Computed values

According to r²SCAN+rVV10 shifted to the HSE06 gap, Tl₂TbDySe₄ [P2/m] has a static refractive index n(0) of 2.73, a high-frequency dielectric constant ε∞ of 7.46, a RI at 589 nm of 2.98, a birefringence in the long-wavelength limit of 0.090, a birefringence (λ = 589 nm) of 0.116 and an optical absorption edge at 1 μm⁻¹ (direct transitions only) of 2.87 eV. According to r²SCAN+rVV10, BiBr₂F [Immm] has an a-axis electron effective mass of 0.23 m_0, an electron mass parallel to the c-axis of 1.4 m_0 and an electron effective mass along [010] of 3.8 m_0. According to r²SCAN+rVV10, BaScBi [I4/mmm] (remark: metallic, and in good metals electrons carry most of the heat) has a bulk modulus divided by modulus of rigidity of 1.91, a vl of 3.19 km s⁻¹, a shear-wave speed cs of 1.77 km s⁻¹, a Debye-averaged speed of sound of 1.98 km s⁻¹, a Debye temperature (ΘD) of 181 K and a theoretical minimum κL of 0.36 W m-1 K-1. According to r2SCAN, SnGe [F-43m] has a D(EF) with spin-orbit interaction of 0.001 per eV per atom.